Q: What does r2SCAN+U give for LiFeTiO4 (Imma)?
A: The largest atomic moment is 3.98 μB, the magnetisation is 0.00 T and the lead of parallel spins over the best other order is -15 meV per magnetic atom.
In experiments on LiFeTiO4 (spinel, Fd-3m), the saturation moment per atom is 0.02 μB (quenched from 1000 °C).

Q: What does r2SCAN give for Pt5ZnP (P4/mmm)?
A: The formation energy is -0.47 eV per atom.